Task: estimate the r2SCAN result for BaAu₂P₂ in I4/mmm, No. 139.
Answer: electronic DOS in a window of about ±0.2 eV centered on the Fermi energy 0.191 states/eV per atom

Q: What does r2SCAN give for cubic Laves phase TiCr₂ (+3% (001) biaxial strain)?
A: The electronic DOS in a window of about ±0.2 eV centered on the Fermi energy is 0.517 states/eV per atom, the E_strain is 19.52 meV/atom and the mean biaxial stress (tension positive) is 7.410 GPa.

Q: What does HSE06 give for Ag₂AsS₃ in Imm2, No. 44 (remark: doubtful: it relaxed to a cell whose proportions differ from the given one's by over 8%)?
A: The electronic DOS in a window of about ±0.2 eV centered on the Fermi energy is 0.073 states/eV per atom, the isotropic shear modulus μ (Hill approximation) is 16.33 GPa, the polycrystalline Young's modulus (Hill) is 44.12 GPa, the ν (Hill average) is 0.351, the isotropic aggregate V_P is 3.915 km s⁻¹ and the speed of sound (shear waves, polycrystal) is 1.876 km s⁻¹.

Task: estimate the r2SCAN result for LiMn3S4F2 in P-3m1 (+2% uniaxial strain along [11-20]).
Answer: electronic DOS in a window of about ±0.2 eV centered on the Fermi energy 0.255 states/eV per atom, spin polarization P close to the Fermi level 96.37 % and largest atomic spin magnetic moment 4.146 Bohr magnetons